Relaxed structures from a DFT study of interstitial O near the interface of amorphous Al2O3 on amorphous SiO2

They can include metastable forms and reference structures, such as a clean host or a free molecule. Learned potentials proposed many of the starting structures, and made any amorphous part.

A periodic cell (Al104O297Si70, charge +1, net moment 1 μB), relaxed in HSE06:
471
Lattice="11 11 0 -11 11 0 0 0 24.3453" pbc="T T T"
Al 2.361 19.419 0.044
Al 2.499 2.908 0.145
Al 2.386 8.452 0.066
Al -5.633 12.011 0.122
Al 5.338 12.01 0.129
O 2.882 6.352 0.221
Al 2.489 13.922 0.157
O 2.874 17.348 0.212
Si -3.877 7.437 0.261
Si 7.116 7.435 0.275
O -6.839 8.735 0.347
O 4.184 8.753 0.317
O 1.03 1.959 0.356
Si -2.109 5.18 0.437
O 1.032 12.97 0.367
Si -2.119 16.172 0.432
O -6.915 13.171 0.498
O 4.063 13.169 0.515
O -8.662 10.302 0.589
O 2.364 10.318 0.617
Al -5.013 15.844 0.605
Al 5.985 15.836 0.599
Al -10.164 11.227 0.771
Al 0.85 11.234 0.766
Al -0.489 2.827 0.861
Al -0.499 13.821 0.854
O -3.362 4.371 1.14
O -4.932 6.558 1.186
O 6.05 6.566 1.194
Al -1.151 7.777 1.247
O -2.907 8.332 1.249
O -1.543 12.525 1.197
O 9.44 12.549 1.19
O -3.366 15.369 1.156
Al -1.164 18.78 1.244
O 8.081 8.319 1.274
Al -7.198 10.044 1.594
Al 3.823 10.028 1.62
O -1.462 6.061 1.666
O 1.893 8.027 1.715
O -5.873 11.202 1.726
O 5.133 11.199 1.729
O -1.452 17.054 1.652
O 1.85 19.005 1.695
O 2.631 3.678 1.771
O 2.631 14.709 1.776
Al 2.386 6.34 1.947
Al 2.382 17.329 1.947
O -5.575 15.117 2.086
O 5.429 15.116 2.083
Al -6.83 13.947 2.18
Al 4.163 13.957 2.189
O -0.085 3.549 2.415
O -0.087 14.556 2.404
O -10.391 10.875 2.519
O 0.609 10.877 2.515
O -0.473 8.537 2.611
Al -2.497 12.273 2.578
Al 8.502 12.278 2.579
O -0.489 19.542 2.61
Al -3.59 9.104 2.841
O -3.515 10.846 2.784
O 7.485 10.85 2.786
O 1.19 5.54 2.939
Al -5.565 6.784 2.93
Al 5.43 6.789 2.937
Al 7.4 9.108 2.85
Al 1.258 9.21 2.89
Al 1.248 20.199 2.881
Al -3.875 4.12 3.006
Al -0.68 5.154 2.999
O -5.189 8.463 2.963
O 5.792 8.476 2.962
Al -3.878 15.118 3.008
Al -0.685 16.155 2.997
O 1.186 16.543 2.954
O -3.923 13.278 3.093
O 7.079 13.283 3.099
Al 1.518 3.69 3.198
O 3.687 6.445 3.194
O -7.941 9.885 3.172
O 3.066 9.896 3.192
Al 1.512 14.696 3.203
O 3.687 17.445 3.19
Al -5.08 11.866 3.256
Al 5.92 11.873 3.26
O -6.592 12.989 3.629
O 4.409 12.994 3.633
O -2.247 4.395 3.688
O -2.249 15.395 3.69
Al 0.313 0.886 3.935
O 1.647 2.006 3.906
O -4.64 5.612 3.933
Al 0.313 11.889 3.93
O 1.649 13.01 3.903
O -4.639 16.619 3.935
O -1.408 12.364 3.977
O 9.592 12.361 3.977
O -2.606 8.393 4.086
O 8.381 8.399 4.098
O -0.827 6.268 4.334
Al -0.801 7.997 4.34
O -0.841 17.274 4.329
Al -0.81 19.002 4.34
O 2.765 4.074 4.432
O 2.766 15.076 4.435
O 0.977 8.562 4.524
O 0.975 19.555 4.519
Al -7.143 10.293 4.68
Al 3.862 10.3 4.698
O -5.459 10.839 4.678
O 5.546 10.847 4.684
Al 3.036 5.756 4.781
Al 3.038 16.759 4.786
Al -7.852 13.341 4.989
Al 3.148 13.346 4.995
Al -1.869 5.19 5.348
Al -1.874 16.195 5.347
Al -1.599 2.376 5.418
O -0.139 3.322 5.415
Al -1.595 13.38 5.416
O -0.135 14.328 5.41
O -10.759 10.898 5.46
O 0.242 10.904 5.457
O -7.439 8.81 5.612
O 3.561 8.813 5.622
O -8.016 11.536 5.598
O 2.985 11.544 5.608
O 4.406 5.712 5.826
Al -4.777 5.942 5.766
Al -3.108 8.217 5.796
Al 7.887 8.219 5.809
O 4.409 16.714 5.831
Al -4.781 16.943 5.767
O -2.997 6.391 6.01
Al 1.877 8.335 5.972
O -3.002 17.393 6.014
Al 1.877 19.333 5.968
O -2.63 3.651 6.065
O 1.996 6.593 6.113
O -3.026 10.042 6.101
O 7.97 10.042 6.117
O -2.629 14.654 6.061
O 2 17.594 6.125
O -4.892 7.732 6.153
O 6.104 7.732 6.167
O -1.167 8.345 6.185
Al -4.497 11.032 6.22
Al 6.503 11.037 6.229
O -1.166 19.349 6.185
Al -1.311 10.435 6.439
Al 9.689 10.431 6.443
Al -9.411 11.151 6.588
Al 1.586 11.155 6.591
O -4.437 12.669 6.6
O 6.563 12.672 6.611
O -0.703 5.479 6.729
O -1.508 12.239 6.74
O 9.493 12.236 6.742
O -7.481 13.963 6.685
O 3.521 13.969 6.692
O -0.704 16.485 6.726
Al -6.266 8.528 6.881
Al 4.729 8.528 6.895
Al -0.033 3.922 7.03
Al -0.026 14.93 7.024
O -4.907 15.591 7.019
O 6.098 15.596 7.024
Al -3.892 14.169 7.151
Al 7.108 14.172 7.162
Al 4.333 4.547 7.263
O -5.395 9.995 7.257
O 5.594 10.002 7.262
Al 4.339 15.55 7.274
O -9.308 9.514 7.35
O 1.685 9.515 7.351
Al -1.188 6.91 7.611
Al -1.185 17.914 7.612
O 1.263 1.454 7.704
O 1.537 4.23 7.68
O 1.264 12.459 7.705
O 1.539 15.237 7.684
Al 1.831 5.941 7.819
Al 1.838 16.947 7.838
Al 2.508 2.808 8.242
O -0.884 10.486 8.18
O 10.111 10.483 8.185
Al 2.51 13.814 8.249
Al -0.496 1.311 8.331
O 3.527 5.867 8.325
Al -0.496 12.316 8.328
O 3.536 16.865 8.339
O -0.879 3.106 8.382
O -0.877 14.111 8.371
O 0.465 6.959 8.452
O -2.231 8.115 8.523
O -6.998 8.741 8.514
O 3.989 8.752 8.524
O 0.461 17.962 8.462
O -2.243 19.122 8.51
O -2.287 16.703 8.748
O -2.28 5.694 8.755
Al -8.562 9.379 9.009
Al 2.419 9.378 9.013
Al -5.287 9.594 8.996
Al 5.697 9.609 8.999
O -3.642 14.302 8.951
O 7.353 14.297 8.965
O -6.755 14.619 8.972
O 4.253 14.615 8.984
Al -2.062 9.709 9.224
Al 8.924 9.712 9.222
Al -2.028 4.046 9.346
O -3.678 10.376 9.322
O 7.308 10.38 9.335
Al -2.023 15.054 9.332
Al -3.244 6.996 9.418
Al -3.259 18.003 9.396
O -4.772 7.904 9.622
O 6.21 7.908 9.602
O -5.942 11.102 9.709
O 5.045 11.11 9.728
Al -5.172 14.645 9.823
Al 5.827 14.637 9.849
O 1.93 2.717 9.936
O 1.929 13.727 9.94
O -8.572 10.851 9.964
O 2.414 10.851 9.967
Al 3.703 5.318 10.107
Al 3.716 16.323 10.126
O -0.174 1.024 10.174
O 1.748 5.436 10.179
Al 0.674 6.862 10.229
O -0.173 12.034 10.17
O 1.753 16.451 10.183
Al 0.679 17.877 10.24
O 1.881 8.201 10.304
O 1.898 19.206 10.301
O -5.391 16.285 10.376
O 5.613 16.274 10.41
Al -4.333 11.632 10.504
Al 6.656 11.63 10.528
O -1.474 9.867 10.832
O 9.512 9.859 10.832
Al -9.421 12.227 10.801
Al 1.567 12.239 10.805
O -1.26 4.134 10.905
O -2.711 12.217 10.908
O 8.281 12.206 10.934
O -1.224 15.171 10.879
O -3.218 6.723 11.146
O 3.986 6.854 11.097
Al -6.972 10.82 11.099
Al 3.995 10.811 11.101
O -5.084 13.401 11.093
O 5.918 13.392 11.125
O -3.226 17.758 11.129
O 4.007 17.86 11.109
Al -5.14 6.955 11.215
Al 5.835 6.952 11.176
O -0.68 7.23 11.183
Si -1.353 11.414 11.196
Si 9.646 11.404 11.198
O -0.677 18.257 11.195
Al 1.532 3.941 11.276
Al 1.516 14.959 11.279
Si 2.919 7.963 11.611
Si 2.941 18.974 11.607
O 3.335 4.137 11.676
O 3.317 15.141 11.695
O -7.306 9.315 11.863
O 3.675 9.303 11.869
O -5.189 10.916 11.934
O 5.793 10.89 11.949
Si -1.942 7.049 12.15
O -7.902 11.976 12.057
O 3.06 11.958 12.069
Si -1.953 18.069 12.136
O 0.947 2.344 12.185
O 0.93 13.371 12.182
O -3.416 14.986 12.21
O -3.419 3.954 12.307
Si -1.838 4.266 12.407
Si -1.837 15.292 12.369
O 0.929 4.922 12.619
Si 6.421 13.931 12.629
Si -4.556 13.951 12.581
O 0.906 15.954 12.619
O -0.821 11.628 12.708
O 10.183 11.606 12.709
O 2.002 7.355 12.775
O 5.973 7.734 12.751
O -4.984 7.76 12.774
O 2.018 18.368 12.764
O -1.756 16.75 13.042
O -1.731 5.731 13.055
O -2.415 8.219 13.154
O -2.454 19.223 13.163
Si -0.208 1.989 13.3
Si 3.721 4.013 13.267
Si -0.228 13.019 13.297
O -5.676 14.85 13.329
Si 3.691 15.001 13.288
O -1.253 3.18 13.419
O -1.288 14.199 13.388
O 5.292 14.826 13.359
Si -4.888 11.243 13.487
Si 6.048 11.21 13.507
O 6.822 12.646 13.541
O -4.123 12.686 13.492
Si 1.67 5.957 13.567
Si 1.663 16.984 13.563
Si 7.033 8.382 13.744
Si -7.732 12.101 13.684
Si 3.202 12.078 13.7
Si -3.918 8.405 13.781
O 3.11 5.303 14.035
O -7.876 13.681 13.996
O 3.092 13.662 14.004
O -4.087 10.011 14.098
O 6.829 9.96 14.14
O 3.074 16.289 14.056
O -6.321 11.507 14.181
O 4.609 11.455 14.194
O -8.83 11.19 14.427
O 2.078 11.187 14.433
O 0.172 1.706 14.838
O 0.737 6.354 14.803
O 0.151 12.786 14.84
O 0.73 17.457 14.78
O 6.927 7.636 15.211
O -4.003 7.732 15.251
Si -9.92 11.587 15.544
Si 1.043 11.676 15.582
O 0.26 21.293 16.023
Si 0.042 6.541 16.221
O 0.168 10.502 16.218
Si 0.042 17.506 16.212
O -0.506 8.046 16.406
O -1.084 16.357 16.417
O -1.202 5.544 16.516
O -0.68 18.942 16.494
Si 6.7 7.275 16.716
O 1.907 12.364 16.737
Si -4.184 7.894 16.835
O -9.207 12.209 16.827
O 7.073 9.975 17.067
O 5.26 6.818 17.173
Si -0.278 20.336 17.192
O -5.613 7.265 17.256
Si -0.281 9.377 17.281
O -3.99 9.467 17.27
O 1.175 17.287 17.322
O 1.147 6.24 17.351
O -3.268 17.329 17.424
O -3.165 6.921 17.611
O -2.753 12.068 17.608
O 8.363 12.522 17.628
O 1.536 3.651 17.662
O 7.042 8.81 17.652
O 1.685 14.732 17.74
Si -2.043 16.315 17.715
Si -2.137 5.725 17.829
O 3.216 8.104 17.862
O -7.829 8.28 17.91
O 9.439 10.068 17.891
O -2.617 14.812 17.881
Si 1.79 2.138 18.12
O -2.841 4.262 18.057
O -1.591 9.811 18.1
Si -3.038 10.508 18.098
Si 8.196 11.001 18.125
Si 1.902 13.189 18.099
Si 1.742 5.109 18.309
Si 4.128 6.851 18.325
Si -6.794 7.093 18.309
Si 1.871 16.228 18.302
O 3.432 16.657 18.318
O 3.319 5.46 18.417
O 0.815 9.092 18.42
O 0.711 20.076 18.42
Si -2.882 13.382 18.588
Si 8.044 13.793 18.672
O 3.33 12.99 18.836
Si 2.319 8.946 18.91
O -7.774 13.006 18.854
Si -8.791 8.992 18.984
O 2.951 10.407 19.032
O -1.278 16.979 18.979
O -1.258 6.215 19.099
O 0.797 12.549 19.123
O 0.688 1.6 19.203
O -8.296 10.48 19.248
O -4.394 13.246 19.178
O 6.546 13.428 19.195
O 7.418 10.976 19.521
O -3.736 10.723 19.559
O 0.988 5.104 19.741
O 1.108 16.252 19.737
O 4.725 7.134 19.815
Si 3.415 11.714 19.828
O -1.949 2.593 19.924
O -6.305 7.283 19.856
Si -7.677 11.79 19.923
O -1.869 13.312 19.866
Si -4.638 11.952 20.144
O 4.94 11.48 20.202
Si 6.393 12.118 20.151
O 2.416 8.141 20.313
O -6.164 11.495 20.252
Si -0.354 16.691 20.299
O 2.306 19.111 20.339
Si -0.361 5.763 20.368
Si 0.833 12.286 20.74
Si 0.778 1.426 20.827
Si -7.36 7.533 21.071
Si 3.714 7.507 21.055
O 2.404 11.98 21.083
O -1.265 15.607 21.067
O -1.357 4.791 21.195
O -8.647 12.182 21.185
Si -1.303 14.028 21.219
Si -1.362 3.21 21.32
O -0.122 11.118 21.279
O -0.155 0.248 21.379
O -0.101 17.809 21.398
O 0.177 2.753 21.512
O 0.12 6.803 21.46
O 0.248 13.604 21.458
O -4.293 12.387 21.628
O 6.707 12.513 21.643
O 3.377 6.22 21.947
O 3.362 17.208 21.933
O -6.722 8.649 22.047
O 4.412 8.627 21.98
O -1.034 8.923 22.122
O -1.057 20 22.076
Si -0.923 10.464 22.545
O -2.214 13.634 22.483
O -2.259 2.729 22.56
Si 10.039 10.514 22.59
Si -0.018 18.871 22.605
Si 0.081 7.875 22.651
O -2.407 11.053 22.766
O 8.555 11.121 22.788
Si -3.237 12.43 22.831
O 1.581 8.403 22.916
Si 7.738 12.503 22.878
O 1.499 19.327 22.919
O 2.499 4.08 23.263
Si 3.43 5.38 23.328
Si -5.963 9.165 23.345
Si 5.073 9.178 23.322
O 5.144 10.753 23.327
O 2.498 15.075 23.258
Si 3.426 16.377 23.317
O -5.875 10.736 23.356
O -4.558 8.37 23.519
O 6.479 8.4 23.537
O -6.037 15.93 23.612
O 4.959 15.93 23.607
O -2.976 6.27 23.895
O -0.159 10.528 23.945
O -3.021 17.244 23.901
O -0.565 18.402 24.047
O -0.225 21.503 24.004
O -0.429 7.396 24.104
O -4.094 12.712 24.165
O 6.861 12.755 24.196
O -1.021 15.188 24.236
O -0.988 4.21 24.256

A periodic cell (Al104O297Si70), relaxed in HSE06:
471
Lattice="11 11 0 -11 11 0 0 0 24.3453" pbc="T T T"
Al 2.359 19.425 0.045
Al 2.496 2.903 0.143
Al 2.385 8.441 0.059
Al -5.631 12.013 0.118
Al 5.342 12.013 0.119
O 2.878 6.352 0.22
Al 2.488 13.922 0.151
O 2.873 17.351 0.213
Si -3.882 7.434 0.257
Si 7.117 7.438 0.276
O -6.84 8.739 0.35
O 4.18 8.748 0.321
O 1.028 1.954 0.359
Si -2.11 5.177 0.433
O 1.031 12.971 0.37
Si -2.118 16.176 0.432
O -6.916 13.168 0.497
O 4.062 13.168 0.508
O -8.663 10.308 0.595
O 2.357 10.316 0.613
Al -5.014 15.845 0.602
Al 5.985 15.832 0.594
Al -10.171 11.223 0.777
Al 0.847 11.234 0.759
Al -0.489 2.824 0.861
Al -0.5 13.821 0.854
O -3.363 4.37 1.141
O -4.935 6.556 1.186
O 6.051 6.567 1.196
Al -1.153 7.774 1.24
O -2.911 8.33 1.246
O -1.545 12.528 1.201
O 9.45 12.543 1.202
O -3.366 15.371 1.156
Al -1.158 18.78 1.239
O 8.086 8.318 1.276
Al -7.199 10.049 1.594
Al 3.819 10.036 1.606
O -1.467 6.059 1.665
O 1.886 8.024 1.711
O -5.871 11.205 1.726
O 5.132 11.204 1.726
O -1.458 17.056 1.657
O 1.853 19.009 1.698
O 2.629 3.672 1.773
O 2.632 14.704 1.775
Al 2.385 6.341 1.946
Al 2.381 17.332 1.944
O -5.575 15.116 2.083
O 5.428 15.113 2.078
Al -6.83 13.945 2.176
Al 4.164 13.952 2.181
O -0.086 3.547 2.417
O -0.088 14.555 2.405
O -10.389 10.873 2.528
O 0.606 10.876 2.512
O -0.476 8.535 2.607
Al -2.499 12.272 2.578
Al 8.501 12.276 2.582
O -0.486 19.537 2.612
Al -3.59 9.101 2.838
O -3.516 10.845 2.786
O 7.484 10.848 2.789
O 1.189 5.539 2.937
Al -5.568 6.781 2.927
Al 5.429 6.788 2.937
Al 7.404 9.105 2.85
Al 1.257 9.21 2.884
Al 1.249 20.199 2.885
Al -3.876 4.119 3.002
Al -0.682 5.153 2.995
O -5.188 8.46 2.967
O 5.799 8.472 2.971
Al -3.878 15.118 3.005
Al -0.687 16.155 2.997
O 1.185 16.544 2.95
O -3.924 13.277 3.094
O 7.078 13.281 3.1
Al 1.518 3.69 3.197
O 3.684 6.445 3.196
O -7.938 9.886 3.174
O 3.067 9.895 3.184
Al 1.512 14.696 3.199
O 3.684 17.445 3.192
Al -5.082 11.866 3.256
Al 5.919 11.871 3.257
O -6.594 12.99 3.63
O 4.406 12.995 3.631
O -2.249 4.396 3.687
O -2.25 15.394 3.691
Al 0.311 0.887 3.939
O 1.645 2.007 3.911
O -4.644 5.61 3.931
Al 0.312 11.887 3.927
O 1.646 13.01 3.903
O -4.642 16.616 3.934
O -1.41 12.363 3.978
O 9.589 12.36 3.983
O -2.605 8.394 4.086
O 8.386 8.399 4.099
O -0.827 6.267 4.332
Al -0.801 7.996 4.337
O -0.838 17.271 4.332
Al -0.808 18.999 4.342
O 2.762 4.076 4.434
O 2.76 15.078 4.437
O 0.978 8.559 4.52
O 0.976 19.555 4.523
Al -7.144 10.292 4.683
Al 3.861 10.298 4.691
O -5.46 10.84 4.679
O 5.543 10.848 4.683
Al 3.034 5.758 4.785
Al 3.032 16.76 4.787
Al -7.853 13.342 4.99
Al 3.146 13.346 4.992
Al -1.87 5.189 5.346
Al -1.874 16.192 5.349
Al -1.601 2.375 5.422
O -0.143 3.324 5.416
Al -1.596 13.38 5.416
O -0.139 14.332 5.409
O -10.761 10.898 5.463
O 0.241 10.902 5.455
O -7.441 8.809 5.615
O 3.56 8.812 5.619
O -8.017 11.535 5.6
O 2.984 11.541 5.603
O 4.405 5.713 5.828
Al -4.781 5.941 5.762
Al -3.109 8.215 5.796
Al 7.887 8.217 5.809
O 4.405 16.716 5.829
Al -4.781 16.942 5.766
O -3 6.39 6.003
Al 1.876 8.334 5.971
O -3.003 17.391 6.011
Al 1.875 19.332 5.975
O -2.633 3.651 6.063
O 1.996 6.594 6.122
O -3.027 10.041 6.101
O 7.97 10.042 6.115
O -2.631 14.652 6.062
O 1.997 17.594 6.133
O -4.893 7.732 6.155
O 6.103 7.731 6.165
O -1.167 8.345 6.183
Al -4.498 11.031 6.221
Al 6.501 11.035 6.228
O -1.167 19.348 6.188
Al -1.312 10.434 6.437
Al 9.687 10.431 6.446
Al -9.412 11.151 6.591
Al 1.586 11.153 6.588
O -4.438 12.668 6.602
O 6.563 12.671 6.61
O -0.707 5.48 6.73
O -1.508 12.238 6.738
O 9.491 12.236 6.746
O -7.481 13.963 6.685
O 3.52 13.967 6.688
O -0.708 16.484 6.73
Al -6.268 8.526 6.885
Al 4.728 8.527 6.892
Al -0.031 3.926 7.03
Al -0.025 14.931 7.025
O -4.907 15.59 7.016
O 6.094 15.595 7.018
Al -3.893 14.168 7.153
Al 7.105 14.172 7.159
Al 4.333 4.546 7.267
O 1.686 9.516 7.35
O -5.398 9.995 7.258
O 5.595 9.999 7.261
Al 4.335 15.551 7.272
O -9.31 9.515 7.353
Al -1.188 6.91 7.615
Al -1.189 17.913 7.619
O 1.262 1.456 7.703
O 1.54 4.232 7.679
O 1.262 12.46 7.699
O 1.541 15.236 7.682
Al 1.833 5.943 7.836
Al 1.835 16.946 7.854
Al 2.51 2.809 8.245
O -0.887 10.485 8.177
O 10.11 10.483 8.186
Al 2.51 13.812 8.247
Al -0.496 1.313 8.334
O 3.533 5.866 8.33
Al -0.496 12.316 8.327
O 3.538 16.867 8.339
O -0.88 3.109 8.379
O -0.879 14.111 8.369
O 0.461 6.961 8.456
O -2.239 8.118 8.517
O -7.003 8.744 8.515
O 3.989 8.748 8.519
O 0.455 17.964 8.466
O -2.247 19.122 8.514
O -2.291 16.703 8.749
O -2.285 5.699 8.752
Al -8.566 9.382 9.014
Al 2.423 9.38 9.015
Al -5.293 9.598 8.998
Al 5.698 9.605 9.001
O -3.643 14.303 8.951
O 7.353 14.303 8.959
O -6.751 14.614 8.97
O 4.253 14.614 8.977
Al -2.069 9.712 9.22
Al 8.923 9.713 9.226
Al -2.029 4.05 9.343
O -3.684 10.381 9.321
O 7.308 10.381 9.333
Al -2.024 15.054 9.333
Al -3.251 7 9.415
Al -3.261 18.004 9.408
O -4.778 7.91 9.621
O 6.21 7.91 9.613
O -5.949 11.104 9.713
O 5.043 11.11 9.718
Al -5.173 14.647 9.828
Al 5.826 14.643 9.843
O 1.929 2.72 9.936
O 1.926 13.727 9.935
O -8.576 10.855 9.965
O 2.415 10.855 9.961
Al 3.708 5.324 10.117
Al 3.714 16.325 10.127
O -0.174 1.028 10.173
O 1.748 5.442 10.168
Al 0.674 6.868 10.235
O -0.174 12.032 10.166
O 1.748 16.453 10.169
Al 0.671 17.879 10.246
O 1.885 8.202 10.303
O 1.894 19.207 10.3
O -5.393 16.286 10.382
O 5.612 16.282 10.401
Al -4.338 11.635 10.509
Al 6.653 11.634 10.525
O -1.477 9.866 10.826
O 9.516 9.864 10.832
Al -9.425 12.232 10.808
Al 1.57 12.239 10.806
O -1.255 4.145 10.898
O -2.713 12.214 10.91
O 8.281 12.21 10.923
O -1.223 15.164 10.877
O -3.223 6.732 11.143
O 3.989 6.857 11.105
Al -6.979 10.824 11.105
Al 4.006 10.82 11.105
O -5.088 13.398 11.093
O 5.916 13.399 11.113
O -3.227 17.747 11.136
O 4.003 17.861 11.11
Al -5.144 6.96 11.217
Al 5.843 6.956 11.202
O -0.686 7.238 11.181
Si -1.353 11.411 11.194
Si 9.643 11.409 11.199
O -0.687 18.255 11.196
Al 1.527 3.948 11.275
Al 1.512 14.959 11.274
Si 2.922 7.968 11.614
Si 2.935 18.974 11.608
O 3.329 4.142 11.675
O 3.315 15.147 11.682
O -7.309 9.314 11.86
O 3.676 9.31 11.863
O -5.197 10.917 11.936
O 5.779 10.914 11.942
Si -1.947 7.058 12.149
O -7.917 11.971 12.065
O 3.056 11.963 12.062
O 0.941 2.356 12.184
O 0.927 13.371 12.177
O -3.417 14.978 12.202
Si -1.958 18.067 12.151
O -3.42 3.961 12.281
Si -1.84 4.273 12.399
Si -1.838 15.285 12.368
O 0.919 4.939 12.606
Si 6.422 13.937 12.618
Si -4.562 13.953 12.584
O 0.907 15.955 12.609
O -0.815 11.619 12.702
O 10.183 11.616 12.706
O 1.997 7.362 12.772
O 5.984 7.732 12.77
O -4.987 7.76 12.777
O 2.007 18.368 12.76
O -1.739 5.737 13.05
O -1.751 16.738 13.041
O -2.421 8.228 13.151
O -2.452 19.213 13.174
Si -0.212 1.997 13.305
Si 3.715 4.017 13.269
Si -0.227 13.011 13.296
O 5.293 14.84 13.341
O -5.682 14.854 13.322
Si 3.692 15.009 13.278
O -1.26 3.187 13.411
O -1.294 14.186 13.381
Si -4.901 11.243 13.492
Si 6.057 11.217 13.508
O -4.135 12.686 13.495
O 6.826 12.659 13.526
Si 1.66 5.966 13.568
Si 1.654 16.984 13.565
Si -7.751 12.1 13.695
Si 3.208 12.086 13.695
Si -3.922 8.406 13.787
Si 7.037 8.375 13.791
O 3.096 5.304 14.032
O -7.88 13.683 13.994
O 3.093 13.672 13.991
O 3.076 16.298 14.042
O -4.097 10.012 14.1
O 6.852 9.973 14.098
O -6.336 11.503 14.183
O 4.614 11.471 14.184
O -8.85 11.194 14.438
O 2.082 11.195 14.424
O 0.171 1.723 14.838
O 0.723 6.364 14.798
O 0.148 12.776 14.838
O 0.724 17.443 14.78
O 6.931 7.667 15.245
O -4 7.734 15.255
Si -9.946 11.589 15.56
Si 1.051 11.673 15.581
O 0.226 21.311 16.041
Si 0.033 6.537 16.224
O 0.189 10.485 16.206
Si 0.031 17.512 16.216
O -0.525 8.04 16.411
O -1.089 16.363 16.427
O -1.207 5.532 16.501
O -0.669 18.951 16.48
O 1.905 12.372 16.733
Si 6.721 7.465 16.811
Si -4.17 7.89 16.844
O -9.213 12.219 16.829
O 6.95 10.168 17.015
O 5.309 6.768 17.174
Si -0.339 20.35 17.21
O 1.143 6.235 17.344
O -5.612 7.293 17.262
Si -0.267 9.37 17.28
O -3.953 9.464 17.273
O 1.181 17.289 17.313
O -3.242 17.426 17.44
O -3.171 6.887 17.605
O -2.754 12.092 17.603
O 8.335 12.479 17.612
O 1.536 3.654 17.673
O 6.802 8.89 17.681
O 1.694 14.737 17.738
Si -2.079 16.372 17.711
Si -2.146 5.679 17.818
O 3.239 8.089 17.86
O -7.836 8.293 17.913
O 9.396 10.042 17.917
O -2.65 14.856 17.884
O -2.838 4.219 18.036
Si 8.059 10.911 18.027
Si 1.789 2.141 18.128
O -1.564 9.843 18.103
Si -3.017 10.528 18.096
Si 1.903 13.193 18.098
Si 1.759 5.118 18.307
Si 4.18 6.84 18.3
Si -6.799 7.108 18.308
Si 1.875 16.235 18.296
O 3.436 16.669 18.312
O 3.331 5.462 18.405
O 0.831 9.066 18.408
O 0.696 20.082 18.413
Si -2.894 13.419 18.575
Si 8.046 13.73 18.644
O -7.767 13.002 18.848
O 3.326 12.992 18.839
Si 2.342 8.935 18.896
Si -8.815 8.998 18.977
O 2.935 10.412 19.015
O -1.266 16.979 18.983
O -1.263 6.182 19.084
O 0.787 12.555 19.113
O 0.701 1.599 19.22
O -4.403 13.255 19.171
O 6.551 13.421 19.218
O -8.307 10.48 19.263
O 7.44 10.975 19.531
O -3.722 10.737 19.555
O 1.006 5.119 19.743
O 1.122 16.258 19.737
O 4.73 7.107 19.82
Si 3.421 11.705 19.819
O -1.932 2.593 19.904
O -6.311 7.295 19.859
Si -7.675 11.791 19.922
O -1.88 13.338 19.856
Si -4.637 11.96 20.132
Si 6.407 12.08 20.138
O -6.158 11.485 20.238
O 4.934 11.472 20.212
O 2.427 8.15 20.313
Si -0.345 16.698 20.291
O 2.294 19.113 20.336
Si -0.357 5.758 20.355
Si 0.83 12.277 20.727
Si 0.788 1.417 20.841
Si 3.721 7.494 21.039
Si -7.373 7.54 21.066
O 2.396 11.97 21.072
O -1.243 15.617 21.082
O -1.334 4.788 21.203
O -8.628 12.198 21.192
Si -1.303 14.037 21.21
Si -1.371 3.203 21.299
O -0.13 11.108 21.266
O -0.1 0.216 21.416
O 0.104 6.823 21.436
O -0.086 17.813 21.397
O 0.162 2.73 21.532
O 0.24 13.588 21.457
O -4.304 12.396 21.622
O 6.687 12.478 21.648
O 3.363 6.218 21.947
O 3.357 17.215 21.935
O 4.409 8.604 21.991
O -6.736 8.653 22.051
O -1.058 8.926 22.135
O -1.074 19.989 22.105
O -2.288 2.753 22.542
Si -0.931 10.471 22.537
O -2.222 13.649 22.474
Si 0.065 7.875 22.642
Si 10.047 10.506 22.604
Si -0.019 18.865 22.607
O -2.413 11.067 22.759
O 8.581 11.145 22.799
Si -3.243 12.444 22.819
O 1.56 8.406 22.922
Si 7.731 12.509 22.859
O 1.495 19.336 22.923
O 2.494 4.08 23.269
Si 3.424 5.38 23.323
Si -5.967 9.165 23.342
Si 5.067 9.173 23.32
O 5.123 10.747 23.336
O 2.492 15.08 23.259
Si 3.422 16.382 23.314
O -5.871 10.735 23.358
O -4.565 8.365 23.517
O 6.48 8.409 23.547
O -6.043 15.931 23.614
O 4.954 15.932 23.607
O -2.985 6.263 23.894
O -0.169 10.54 23.939
O -3.023 17.246 23.903
O -0.236 21.474 24.034
O -0.444 7.381 24.094
O -0.551 18.376 24.052
O -4.097 12.723 24.158
O 6.866 12.754 24.195
O -1.02 15.189 24.241
O -0.989 4.206 24.26
